First-principles data

With revTPSS, we obtain for ordered Ba0.25Sr0.25Ca0.5I2 [#71] (remark: doubtful: it includes the strain energy of another functional's geometry) an excess enthalpy over a mechanical mixture of Cmmm SrCaI4 and Cmmm BaCaI4 of 1.371 meV/atom.